Simulation summary

SevenNet-l3i5 (machine-learned potential) gives the point defect Hf_Ca (site 2 of 3) in AuCa₅Si₂ [Fmmm, no. 69] (site fraction 1/20) a substitutional energy of 0.6 eV. PET-MAD-S 1.6 (machine-learned potential) predicts that the point defect Cu_Mg in BaCa₂Mg [P4/mmm, no. 123] (site fraction 1/8) has a substitutional energy of 0.5 eV.